Calculated properties

## a parallel bilayer of Bi2Se3 on InSe in AbbA AbCaB stacking, sites lettered from the bottom, anions in capitals, strained to a common lattice
rev-vdW-DF2 results
remark: not checked against measurements; sensitive to the choice of valence shells
energy relative to AbbA BcAbC stacking: 98.48 meV per unit cell
vdW gap d_vdW (atomic plane to atomic plane): 3.671 angstrom